DFT results

Within rev-vdW-DF2//r2SCAN+rVV10, bis(ethylcyclopentadienyl)ruthenium adsorbed on a full inhibitor layer of (dimethylamino)trimethylsilane (bound by SiMe3(NMe2) + H* → SiC3H9* + C2H7N; 2.5 per nm²), less one molecule per cell, on α-cristobalite SiO2(101) with 4.9 single silanols per nm² (1.63 nm² cell) (remark: not checked against measurements) is found to have a non-dissociative adsorption energy (negative if bound) of -0.74 eV.